DFT results

Compound  Space group  Functional  Remark  Calculated band gap with spin-orbit coupling [eV]
SmAuAs₂  Pnma  r²SCAN  4f levels left out  0.00